| crystal | space group | system | theory | remark | result |
|---|---|---|---|---|---|
| NiAl | #221 | Ni vacancy diffusion, matrix self-diffusion | DFT (r2SCAN) | not checked against measurements; an upper bound; activation energies built on it missed their lab check | migration barrier (in all three dimensions) 2.82 eV |
| *CH2CCHC(CH2)O → *CH2C(O)CHCCH + *H over Mo(110) | - | - | RPBE//rev-vdW-DF2 | - | activation barrier from the adsorbed reactant 0.47 eV |
| gas-phase dissociation MgCp(SH)⁺ → MgCp + SH⁺ | - | - | ωB97M-V//ωB97X-D3(BJ) | not checked against measurements | dissociation energy at 0 K 5.48 eV |
| polar orthorhombic (Pca21) Hf0.5Zr0.5O2 with Ti on 6.25% of the cation sites | - | (001) film at 0% biaxial strain, one quasi-random Hf15Zr15Ti2O64 cell | DFT (PBEsol) | not checked against measurements | mean static permittivity (at fixed strain) 26.7; static permittivity normal to the film (at fixed strain) 27.3; mean optical permittivity 5.47; static permittivity along the long axis a (at fixed strain) 23.2; static permittivity along b (at fixed strain) 29.7; static permittivity along the polar axis c (at fixed strain) 27.3 |
| Ge | #194 | 1/3[-12-10](10-10) slip, cut through the narrow interlayer gap, 1.15 Å wide | LDA on r2SCAN geometries | not checked against measurements | unstable stacking fault energy (relaxed only along the normal) 1913 mJ/m² |
| Al2O3 | #167 | corundum lattice, stretched along [10-11] with full lateral and shear relaxation | DFT (PBEsol) | not checked against measurements | engineering tensile strain at the peak stress 15 % |
| Pt_2 cluster on TiN(111) with NH at 100% of the next-layer N sites | - | - | r2SCAN+rVV10 | an idealized termination; this method missed its lab check; reactions weren't searched for, so a lower one may exist | energy of a form that breaks surface bonds, relative to the lowest intact form -1.05 eV |
| a free-standing (010) film of 6 cation layers cut from monoclinic (P21/c) HfO2 | - | at +1.5% biaxial strain, bare | HSE06 on r2SCAN+rVV10 geometries | not checked against measurements; the k-mesh can miss a band edge | ionisation energy (mean of both faces) 8.95 eV; electron affinity (mean of both faces) 3.51 eV; calculated band gap (counting any surface states) 5.45 eV |